First-principles data

crystal; space group; case; theory; E_form [eV]
ZrPtS3Se; P3m1; neutral Zr-on-Pt antisite, 24-atom cell, μi = μi(pure element); PET-OMat-S+D3(BJ) (machine-learned potential); -2.47
dittmarite-type KH2CoPO5; -; neutral H vacancy, 40-atom cell, μi = μi(pure element); GGA-PBEsol; 1.28